[DFT-LDA] SrCaP4O8 (Cm): hole mass (harmonic mean over directions) = 1.177 m_e
[HSE06 hybrid DFT] Ti2MoSiGe5 (C2): density of states within about 0.2 eV of the Fermi level = 0.234 states/eV per atom
[PET-OMAD-S (machine-learned potential)] Ag6AsPS8 (Pm): lowest optical phonon at the zone centre (negative if imaginary) = 28.38 cm⁻¹
[v2-sregTM] HfTi3N2 (Imma): density of states within about 0.4 eV of the Fermi level = 0.474 states/eV per atom
[rVV10] C24H10F24N10Ir2 (P-1): formation energy = -0.74 eV per atom
[RPA@r²SCAN] Ta2Mo3C2N3 (P3m1): formation energy = -0.58 eV per atom
[HSE06 hybrid DFT] CdHfN2 (I41/amd): onset of strong absorption (10 per μm) = 3.727 eV, reflectance at 589 nm = 24.14 %, refractive index at 589 nm = 2.932, extinction coefficient at 589 nm = 0.000, refractive index at 193 nm = 2.113, extinction coefficient at 193 nm = 1.581
[r2SCAN meta-GGA] MnRh2Cd4 (P4/mmm): volume = 18.6 Å³ per atom